DFT results

Mo1 Pt1 Rh1 Ru1 [Pmmm] / GGA-PBEsol (remark: without LO-TO splitting) / maximum zone-center phonon frequency (no LO-TO splitting): 206 cm-1
Al3 Pt2 [I4/mmm] / GGA-PBEsol / volume per atom: 14.7 Å³/atom
Co2 Fe1 Ru1 Sc2 Zr2 [I4mm], (001) plane strained biaxially by +2.4%, remaining dimensions unchanged / r²SCAN+rVV10 / electronic DOS in a window of about ±0.2 eV centered on the Fermi energy: 0.385 states/eV per atom / energy relative to the unstrained structure: 20.91 meV atom⁻¹ / average in-plane stress (tensile positive): 8.455 GPa
Ni1 Ti2 W1 [Fm-3m], uniaxial [001] strain of +1.5% / MACE-MPA-0 (machine-learned potential) (remark: without LO-TO splitting) / maximum zone-center phonon frequency (no LO-TO splitting): 197 cm-1
Al1 O3 Ti1 [R-3], (0001) plane strained biaxially by +1%, remaining dimensions unchanged / r²SCAN / net magnetization: 0.20 μ_B/atom
In2 Na2 S3 Se1 [C2], in the Ag2In2S3Se lattice / HSE / mean nearest-neighbor separation: 2.498 Å / mean distance between the sodium site and the 4 closest atoms: 2.655 Å
N1 P3 Pt2 [P21], uniaxial [010] strain of -4.5% / GGA-PBEsol / energy relative to the unstrained structure: 35.08 meV atom⁻¹ / uniaxial stress (tension positive): -18.36 GPa
Al5 V1 [P6322] / r²SCAN / B_0: 118 GPa